Calculated properties

crystal	space group	case	functional	remark	energy of formation [eV per atom]	measured
Ag2SnGeBr6	R3	-	GGA-PBEsol	-	-0.62	-
Mg2CdN2	I4/mmm	-	PET-OMat-S (machine-learned potential)	-	-0.33	-
Na<sub>2</sub>SbTe<sub>4</sub>Y	P2/m, no. 10	-	PET-OMat-S (machine-learned potential)	-	-0.90	-
AlGaN<sub>3</sub>Sc	I4mm, no. 107	-	SCAN	doubtful: it includes the strain energy of another functional's geometry	-1.21	-
ZrAgGa5	P4/mmm	-	PET-OMat-S (machine-learned potential)	-	-0.17	-
HfLuN	P-6m2, no. 187	-	GGA-PBEsol	-	-1.21	-
ordered Mg<sub>0.25</sub>Hg<sub>0.5</sub>Zn<sub>0.25</sub>Se	P-42m, no. 111	-	GGA-PBEsol	-	-0.56	-
Ca<sub>2</sub>PSiSn<sub>2</sub>	P4mm, no. 99	-	mBEEF	-	-0.45	-
F<sub>5</sub>KORb<sub>2</sub>Zr	I4mm, no. 107	-	AM05	-	-3.17	-
Cd<sub>2</sub>Mg<sub>2</sub>SSe<sub>5</sub>Zn<sub>2</sub>	C2, no. 5	-	optB88-vdW	doubtful: it includes the strain energy of another functional's geometry	-0.91	-
Mo4S7Se	Cm	-	rev-vdW-DF2	doubtful: it includes the strain energy of another functional's geometry	-1.00	-
In<sub>2</sub>N<sub>4</sub>ScY	P2/m, no. 10	-	GGA-PBEsol	-	-0.89	-
LaPRh	I4<sub>1</sub>md, no. 109	-	GGA-PBEsol	-	-1.29	-
AgAu	Fd-3m, no. 227	-	DFT-LDA	-	-0.04	Ag0.5Au0.5 (alloy, Fm-3m): formation enthalpy = -0.95 kcal/mol, or -0.0412 eV/atom (solid solution)
ordered BaCaSi<sub>0.5</sub>Ge<sub>0.5</sub>Te<sub>4</sub>	Pm, no. 6	-	DFT-LDA	doubtful: it includes the strain energy of another functional's geometry	-0.93	-
S<sub>3</sub>W	Pmma, no. 51	-	GGA-PBEsol	-	-0.10	-
Mo<sub>2</sub>O<sub>8</sub>Zr	C2/m, no. 12	-	r2SCAN+D3(BJ)	-	-2.53	-
MnGeN2	P63/mmc	-	r²SCAN	-	-0.05	-
MnNi<sub>7</sub>	Fm-3m, no. 225	-	GGA-PBEsol	-	-0.03	-
Sc2GaZr3N6	C2/m	-	DFT-LDA	doubtful: it includes the strain energy of another functional's geometry	-1.88	-
AsCaMg<sub>2</sub>P	P3m1, no. 156	3 + 3 superlattice	r²SCAN	-	-1.14	-
ordered Cd<sub>0.5</sub>Zn<sub>0.5</sub>PbSb<sub>2</sub>	I-4, no. 82	-	DFT-LDA	-	0.06	-
SbNTe	P21/c	-	PBEsol+D3	-	0.07	-
Br<sub>6</sub>CaNa<sub>2</sub>Sn	R3, no. 146	-	rev-vdW-DF2	doubtful: it includes the strain energy of another functional's geometry	-1.71	-
Ba<sub>4</sub>BiOSb	I4mm, no. 107	-	mBEEF	-	-1.69	-
ordered KMgP<sub>0.5</sub>Sb<sub>0.5</sub>	P4mm, no. 99	-	PET-OMat-S (machine-learned potential)	-	-0.59	-
Al<sub>4</sub>As<sub>6</sub>In<sub>3</sub>Sb	Cm, no. 8	-	HSE	-	-0.45	-
ordered Al<sub>0.5</sub>In<sub>0.5</sub>As<sub>0.25</sub>Sb<sub>0.75</sub>	C2, no. 5	-	GGA-PBEsol	-	-0.14	-
BPSi<sub>2</sub>	I-42d, no. 122	-	optB88-vdW	doubtful: it includes the strain energy of another functional's geometry	-0.18	-
AuCu<sub>2</sub>La	R3m, no. 160	-	RPA@r2SCAN	-	-0.32	-
LaYTa2O8	P2	-	vdW-DF-cx	-	-3.42	-
Nb2Mo3Si	Cmmm	-	r²SCAN	-	-0.16	-